PET-OMat-S (machine-learned potential) run on Sc2Co2RhSn2 intermetallic (No. 8) finished: energy of mixing from Sc2Rh3Sn2 and Sc2Co3Sn2 in the R3m structure = 5.650 meV/atom